DFT results

Task: estimate the r2SCAN+rVV10 result for wurtzite GaN co-doped with Li (4.17% of cation sites) and Ti (8.33% of cation sites) (fully relaxed, single Ga42Ti4Li2N48 SQS).
Answer: density 5.784 g/cm³, effective polar phonon frequency (⊥ c) 546 1/cm and effective polar-mode frequency along the c-axis 518 1/cm